Simulation summary

clausthalite (lead selenide), C replacing Pb (C(Pb))
functional: HSE06
distance from the C atom to its nearest neighbour, Se (charge +2): 1.85 Å
displacement of the C atom from the lattice site (charge +2): 1.44 Å
distance from the C atom to its nearest neighbour, Se (charge +1): 1.89 Å
displacement of the C atom from the lattice site (charge +1): 1.26 Å

MgZn7Se8 (space group F-43m, no. 216), C replacing Se (C(Se)), an ordered alloy, on the 16e site with 3 Zn + 1 Mg neighbours at a mean 2.47 Å
functional: r²SCAN
distance from the C atom to its nearest neighbour, Se (charge +2): 1.87 Å
displacement of the C atom from the lattice site (charge +2): 1.31 Å
distance from the C atom to its nearest neighbour, Se (charge +1): 1.97 Å
displacement of the C atom from the lattice site (charge +1): 1.26 Å
distance from the C atom to its nearest neighbour, Zn (charge -1): 1.98 Å
displacement of the C atom from the lattice site (charge -1): 0.13 Å